Calculated properties

clean (001) surface of monoclinic HfO2, ordered monolayer of the thiol C6HF5S (R-SH → RS* + H*, R = pentafluorophenyl, H* on a surface anion)
functional: BEEF-vdW on rev-vdW-DF2 geometries
remark: this kind of calculation missed its lab check; at one density or more, includes a rearrangement of the surface; at one density or more, the reference surface relaxed to a lower form
surface coverage that minimizes the energy per molecule (out of 1.9, 2.53 and 3.79): 1.90 molecules/nm²

Si substituting for Mo at the coincidence interface of tetragonal MoSi2(110) with Si-terminated 3C-SiC(111), antisite areal density 1/0.71 nm⁻², 4:9 coincidence-site supercell, twisted by 0.1°, with -2% and -2.3% strain on SiC
functional: r2SCAN
remark: not checked against measurements; an idealized interface, with no sites tried inside the SiC
free-surface segregation energy of an antisite atom from a substitutional site in bulk MoSi2 to the MoSi2 fracture surface (negative if bound): -4.32 eV

gaseous Li(OAc), name: (acetato)lithium
functional: binary-encounter-Bethe (BEB) theory on G0W0 levels//ωB97X-D3(BJ)
remark: not checked against measurements
electron collisional ionisation rate coefficient in a Maxwellian plasma with kT_e = 2 eV: 2.1e-16 m³/s
electron collisional ionisation rate coefficient in a Maxwellian plasma with kT_e = 3 eV: 1.8e-15 m³/s
electron collisional ionisation rate coefficient in a Maxwellian plasma with kT_e = 5 eV: 1.2e-14 m³/s
electron collisional ionisation rate coefficient in a Maxwellian plasma with kT_e = 10 eV: 6.5e-14 m³/s

a-SiO2 slab carrying 1.4 free OH per nm² of surface, etch step (*O)SiF3 + HCl(g) → *OH + SiClF3(g) (HCl breaking the last Si-O back bond; once the site has reacted with 2 HF), scission of the 1.59 Å bond at the Si with starting bonds Si-F 1.56, 1.57, 1.58 Å and Si-O 1.59 Å, in-plane cell area 1.45 nm²
functional: rev-vdW-DF2//r2SCAN+rVV10
remark: not checked against measurements; one patch of a glass that a learned potential made; one site of one small amorphous model; the surface is metastable, as it has a lower form
E_ads of the reactant (negative if bound): -0.37 eV
overall reaction energy (isolated reactants to isolated products): 0.52 eV
reaction energy from separated reactants to adsorbed products: 0.09 eV
desorption energy of the gas-phase product: 0.43 eV

cubic ruthenium monosilicide [#221], Ta_Ru
functional: PBEsol on r2SCAN geometries
remark: not checked against measurements
solution energy of Ta relative to bulk Ta and bulk Ru: 1.80 eV

AlH(CH3)2 adsorbed on Al-terminated RuAl(100) precovered with 1.9 tmm per nm², 1.07 nm² cell, tmm: trimethylenemethane
functional: rev-vdW-DF2
remark: this method missed its lab check on clean surfaces
adsorption energy (negative values indicate binding): -1.99 eV
E_ads − E_ads(clean surface), positive if weaker: 0.00 eV

monoclinic zirconia [#14], C_O–Mg_Zr complex, charge +1, spin 1/2, on the O site with 3 Zr at a mean 2.09 Å, about C1 symmetry, nucleus: Zr with 6 O at 2.02 to 2.33 Å and 1 C at 2.36 Å, 2.36 Å from the atom with the most spin
functional: HSE06
remark: this charge is never the stable one
f-orbital spin population in the atom's PAW sphere: 0.001 electrons

gas-phase ion-pair formation e⁻ + ScEt2(OH) → ScEt(OH)⁺ + C2H5⁻ + e⁻
functional: PBE0-D3(BJ)//ωB97X-D3(BJ)
remark: not checked against measurements
E_th (thermochemical, 0 K): 8.68 eV

bare β-Si3N4 (0001) surface, surface N atom (bonded to 2 Si, and to Hf of the adsorbate; 0.2 Å below the adsorbate-free surface's top heavy atom; one of 3 alike) beside intact adsorbed Hf(NEtMe)4, adsorption density 0.67 nm⁻²
functional: r2SCAN+rVV10
remark: the surface is metastable, as it has a lower form; partly dissociated, with a bond stretched by over 18%
smallest bond length d(N–Si): 1.68 Å
longest N–Si bond: 1.74 Å
N–Hf bond length to the adsorbate: 2.36 Å

wet chemical oxidation of the Si-Ge bond in SiGe (cluster model Si(OH)3-Ge(SiH3)3) by aqueous H2O2, 1 M etchant, +3 explicit H2O, multi-step oxidation
functional: ωB97M-V/C-PCM//B3LYP-D4
remark: this method missed its lab check; the change with temperature is unreliable; ωB97M-V's barriers for Ge and SiGe are far above those from measured etch rates
per-bond log10 TST rate (rate in s⁻¹) for 1 M etchant at T = 80 °C: -1.7

non-polar orthorhombic (Pbcn) HfO2 with S on 1.56% of the anion sites, no external stress, supercell composition Hf32O63S
functional: r2SCAN+rVV10
average Bader charge per Hf atom: 2.73 e
average Bader charge per O atom: -1.37 e
average Bader charge per S atom: -1.20 e

gallium nitride, As_N–Fe_Ga complex, charge -1, spin 2, about C1 symmetry, nucleus: Ga with 4 N at 1.94 to 1.95 Å, 4.64 Å from the atom with the most spin
functional: PBEsol on HSE06 geometries
remark: the isotropic part lacks core polarization
⁶⁹Ga isotropic hyperfine coupling: 26.9 MHz
⁶⁹Ga anisotropic hyperfine parameter b (A∥ = a + 2b): 1.18 MHz

reaction SiH3N(CH3)2* → N(CH3)2* + SiH3* on Ni/Si-terminated NiSi(111) precovered with 6.9 Cl per nm², 1.16 nm² surface supercell
functional: RPBE//rev-vdW-DF2
remark: the layer rearranges into a higher form than its reference, and a lower one may exist; only an estimate, as no saddle converged
apparent activation energy relative to the gas-phase reactant: 2.46 eV

Ru(0001) surface with a 1/4 ML p(2×2) oxygen adlayer in hcp hollow sites, surface Ru atom (bonded to O and 9 Ru, and to 2 C of the adsorbate; 1.1 Å below the adsorbate-free surface's top heavy atom) beside intact adsorbed C2H2, adsorption density 0.99 nm⁻²
functional: PBEsol ΔSCF on r2SCAN+rVV10 geometries
binding energy of the Ru 3d5/2 photoemission line (zero at the Fermi level, calibrated using one measured line): 280.28 eV
E_B(Ru 3d5/2) − E_B(substrate Ru 3d5/2): 0.29 eV

amorphous In-Ga-Zn oxide (In:Ga:Zn = 2:3:1), O atom (bonded to 1 In and 2 Ga at 1.85 to 2.20 Å), defect-free, quenched sample 4
functional: r2SCAN with semicore states
remark: such values missed their lab check; a learned potential made the glass
¹⁷O quadrupolar coupling constant C_Q: -4.83 MHz

theta-Al2O3 [C2/m], F on O's site next to N on O's site, charge -1, spin 1/2, on the O site with 3 Al at a mean 1.83 Å and the O site with 4 Al at a mean 1.93 Å, about C1 symmetry, nucleus: Al with 3 O at 1.77 to 1.80 Å and 1 F at 1.82 Å, with the most spin
functional: HSE06
remark: this charge is never the stable one; the isotropic part lacks core polarization
²⁷Al Fermi contact coupling A_iso: 488 MHz
²⁷Al dipolar hyperfine coupling b (A_∥ = a_iso + 2b): 23.8 MHz

amorphous Ga-Zn-O with Ga:Zn = 1:1, Zn atom (bonded to 4 O; 2.43 Å from the defect) at an O vacancy holding one H (charge +1; as H on metal; the missing O was bonded to 1 Ga and 3 Zn; nearest metals Zn at 1.9 Å, Zn at 1.9 Å, Ga at 2.0 Å, Zn at 2.4 Å and Zn at 3.7 Å)
functional: HSE06 on r2SCAN geometries
remark: such values missed their lab check; a learned potential made the glass
⁶⁷Zn C_Q: 43.1 MHz

tetragonal titanium trialuminide [#139], freestanding (001) thin film (t = 1.93 nm), D0_22, 9-layer slab with Al termination on both sides, T = 300 K, transport along [010], atomic-sphere projection
functional: r2SCAN
G_layer/G_total (ballistic, layer 1 from the top, Al): 2.5 %

hexagonal lanthanum oxide [#164], Cu_La, charge 0, atom: O with 1 Cu at 1.90 Å and 5 La at 2.67 to 3.25 Å, 1.9 Å from the defect
functional: HSE06 ΔSCF on r2SCAN geometries
remark: such values missed their lab check
ΔE_B(O 1s) relative to the same site in the perfect lattice: 0.69 eV
O 1s core-level binding energy shift relative to the average over O sites in the perfect crystal: 0.42 eV

gas-phase dissociative ionization e⁻ + AsMe2(NEt2) → AsMe2 + NEt2⁺ (rearranged) + 2 e⁻
functional: ωB97M-V//ωB97X-D3(BJ)
remark: not checked against measurements
E_th (thermochemical, 0 K): 7.45 eV

decomposition of surface-bound SiHCl3 to surface-bound SiCl3 and H on Si-terminated MnP-type RhSi(011) (b < a < c) bearing a F precoverage of 10.1 per nm², 1.58 nm² surface supercell
functional: optB88-vdW//rev-vdW-DF2
remark: the same calculation in rev-vdW-DF2 missed its lab check on clean surfaces' barriers; the layer has a lower arrangement that the search missed; the surface itself rearranges; counts from the reactant's rearranged layer; the top may be too high, as its layer is in a higher form than the reactant's; may include a further rebuilding of the surface; it binds differently on the clean surface
ΔE_TS relative to the clean surface (gas-phase reference for both): 0.69 eV

clean (110) surface of tungsten, surface W atom (bonded to 10 W, and to Cl and Zr of the adsorbate; 0.1 Å above the adsorbate-free surface's top heavy atom; one of 4 alike) beside intact adsorbed ZrCl4, adsorption density 0.88 nm⁻²
functional: r2SCAN ΔSCF on r2SCAN+rVV10 geometries
remark: its lab check passed, but had no case like this; partly dissociated, with a bond stretched by over 18%
binding energy of the W 4f7/2 photoemission line (zero at the Fermi level, calibrated using one measured line): 31.24 eV
E_B(W 4f7/2) − E_B(substrate W 4f7/2): -0.15 eV
W 4f7/2 initial-state shift vs. the substrate line: -0.02 eV
relaxation contribution to the W 4f7/2 chemical shift with respect to the substrate peak: -0.13 eV

reaction MoO2(acac)2* → MoO2(acac)* + acac* on Mo(110) precovered with 24.0 B per nm², 1.75 nm² cell, acac: acetylacetonate
functional: RPBE//rev-vdW-DF2
remark: the search may have missed a lower arrangement of the layer; the saddle is mainly another motion than the bond's breaking
apparent activation energy relative to the gas-phase reactant: 0.21 eV

gas-phase ligand-exchange reaction RuF5 + SiH3N(CH3)2 → Ru(N(CH3)2)F4 + SiH3F
functional: ωB97X-D3(BJ)
entropy of activation at 298 K and 1 bar, quartet pathway, referenced to the separated reactants: -205.9 J/(mol K)
zero-point term in ΔH‡ for the quartet pathway, referenced to separated reactants: 10.5 kJ mol⁻¹

amorphous indium gallium zinc oxide with an atomic ratio of In:Ga:Zn = 3:2:1, O atom (bonded to 3 In and 1 Zn; 3.91 Å from the defect) at an O vacancy holding two H (charge +2; as one H on metal and a hydroxyl; the missing O was bonded to 3 In and 1 Ga; nearest metals In at 2.1 Å, In at 2.2 Å, Ga at 2.4 Å, In at 2.4 Å and Ga at 3.7 Å)
functional: r2SCAN
remark: such values missed their lab check; a learned potential made the glass
¹⁷O quadrupolar coupling constant C_Q: 2.72 MHz
electric-field-gradient (EFG) asymmetry η: 0.71

Cl at the Σ9 (114)[1-10] symmetric tilt grain boundary in fcc Rh, areal solute density 0.82 atoms/nm²
functional: RPBE
remark: the same calculation in r2SCAN missed its lab check
energy change on moving the solute from its most stable bulk Rh site to the most stable segregation site (negative if bound): -0.87 eV

fluorinated wurtzite ZnO(10-10) (F coverage 11.9 nm⁻²), F atom (bonded to Mo; one of 3 alike) of intact adsorbed MoF6, adsorption density 0.75 nm⁻²
functional: r2SCAN on r2SCAN+rVV10 geometries
remark: the surface is metastable, as it has a lower form; partly dissociated, with a bond stretched by over 18%; at best metastable, as a reacted form is lower; a bond of the surface opens; less sure, as electrons probably drifted into a level that the hole pulls down
q_Bader(F) with the core hole (hole charge included): 0.06 e
Bader electrons gained by the adsorbate upon core-hole creation (overestimates the charge transfer): 0.31

magnesium oxide, N_O–Na_Mg complex, charge +1, spin 1/2, about Cs symmetry, nucleus: O with 6 Mg at 2.09 to 2.17 Å, 2.7 Å from the atom with the most spin, mean of 2 alike
functional: HSE06
remark: this charge is never the stable one
principal component of A(¹⁷O) with the smallest absolute value: 0.20 MHz
intermediate-magnitude principal value of the ¹⁷O hyperfine tensor: 0.30 MHz
largest-magnitude principal value of the ¹⁷O hyperfine tensor: -14.2 MHz
core-polarization contribution to the ¹⁷O isotropic hyperfine coupling constant: 3.75 MHz

amorphous In-Zn-O with In:Zn = 2:1, Zn atom (bonded to 5 O; 3.98 Å from the defect) at an O vacancy (charge +2; the missing O was bonded to 4 In; nearest metals In at 2.3 Å, In at 2.4 Å, In at 2.5 Å, In at 2.8 Å and Zn at 3.4 Å)
functional: r2SCAN
remark: not checked against measurements; a learned potential made the glass; without the cell's charged background, about 0.2 eV higher per unit of positive charge; with the core hole its sign may differ
ΔE_B(Zn 1s, initial state) with respect to the pristine-film Zn average: 0.10 eV
initial-state chemical shift of the Zn 1s XPS binding energy from the same atom's defect-free value: 0.01 eV

the reaction Al(CH3)2Cl* → Al(CH3)Cl* + CH3* on Al/Cu-terminated θ-CuAl2(101)
functional: optB88-vdW//rev-vdW-DF2
remark: the same calculation in rev-vdW-DF2 missed its lab check
activation energy from the adsorbed reactant: 0.45 eV
apparent activation energy relative to the gas-phase reactant: -0.85 eV

zinc-blende InAs [F-43m], Au on In's site, neutral, 2 unpaired electrons
functional: r2SCAN
remark: the host's gap nearly or wholly closes in this functional; sensitive to a small gap between the defect's levels
bond-stretching force constant k between Au and its nearest As neighbor: 4.5 eV/Å²
bond-stretching force constant between gold and each of its 2nd to 4th closest arsenic atoms: 3.4 eV/Å²

single Ta adatom on the adsorbate-free W-terminated WC(0001) face
functional: transition-state theory on RPBE with r2SCAN+rVV10's prefactor
remark: the same calculation in r2SCAN+rVV10 missed its lab check on barriers
hop frequency per pathway in the easiest direction at 25 °C: 990000 s⁻¹
hop frequency per pathway in the easiest direction at 100 °C: 1.9e+07 s⁻¹
hop frequency per pathway in the easiest direction at 250 °C: 5.4e+08 s⁻¹
hop frequency per pathway in the easiest direction at 400 °C: 3.5e+09 s⁻¹